Calculated properties

r²SCAN+rVV10 gives a Cl atom (in Cl2P; bonded to P) of reacted PCl3 (split into Cl2P (on Hf and O) and Cl (on Hf)) on hydroxylated monoclinic HfO2(-111), with 2.3 terminal OH and 2.3 bridging OH per nm² (coverage 0.76 per nm²) (remark: other products may be lower) a Cl–P bond length of 2.11 Å and a z − z(top heavy atom of the adsorbate-free surface) of 1.7 Å.
r²SCAN+rVV10 gives a Cl atom (bonded to P; one of 2 alike) of intact adsorbed PCl3 on bare Rh(111) (coverage 1.01 per nm²) (remark: at best metastable, as a reacted form is lower) a Cl–P bond length of 2.05 Å and a z − z(top heavy atom of the adsorbate-free surface) of 3.4 Å.